First-principles data

According to r²SCAN+D3(BJ)-ATM, C6H11NO2 (P-1, no. 2) (+1% [010] uniaxial strain) (remark: doubtful: a label or description may not fit the structure that was computed) has an electron effective mass m* of 2.37 m0.